Computed values

elpasolite Cs2NaBiF6 (space group Fm-3m) / GGA-PBE / modulus of rigidity: 15 GPa / modulus of elasticity: 38 GPa
CaHgO2 (space group R-3m) / r²SCAN / modulus of rigidity: 17 GPa / modulus of elasticity: 47 GPa
U2Mo (space group Fmmm) / r²SCAN / modulus of rigidity: 55.8 GPa / modulus of elasticity: 152 GPa
Rb4RaU3O12 (space group Fmm2), no spin / r²SCAN+rVV10 / modulus of rigidity: 23.3 GPa / modulus of elasticity: 62.8 GPa
TiGa (space group I41/amd) / r²SCAN / modulus of rigidity: 71 GPa / modulus of elasticity: 179 GPa
Tl2SrSnTe4 (space group I-42m) / r²SCAN+rVV10 / modulus of rigidity: 4.7 GPa / modulus of elasticity: 13.2 GPa
rock-salt NaCl (space group Fm-3m) / GGA-PBE / modulus of rigidity: 14.3 GPa / modulus of elasticity: 36 GPa [experiment: shear modulus 14.7 GPa (polycrystal, 98% dense), Young's modulus 40 GPa (rock salt)]
Li2Ca3Si2B12 (space group I4/mmm) / r²SCAN / modulus of rigidity: 69 GPa / modulus of elasticity: 167 GPa
EuRe4B4 (space group P42/n) / r²SCAN / modulus of rigidity: 122 GPa / modulus of elasticity: 316 GPa
AuVS2 (space group P63/mmc) / r²SCAN / modulus of rigidity: 51 GPa / modulus of elasticity: 127 GPa
Gd2MoO6 (space group Ccce) / r²SCAN+rVV10 / modulus of rigidity: 50 GPa / modulus of elasticity: 133 GPa
LuIr3B2 (space group P6/mmm) / r²SCAN / modulus of rigidity: 135 GPa / modulus of elasticity: 347 GPa
NaGeTaO5 (space group C2/c) / r²SCAN / modulus of rigidity: 53 GPa / modulus of elasticity: 133 GPa
RuIr2B2 (space group R3m) / r²SCAN / modulus of rigidity: 98.7 GPa / modulus of elasticity: 268 GPa
NaBaAg2Te4 (space group P4mm) / r²SCAN+rVV10 / modulus of rigidity: 15 GPa / modulus of elasticity: 39 GPa
PbF3 (space group R-3) / r²SCAN / modulus of rigidity: 7 GPa / modulus of elasticity: 16 GPa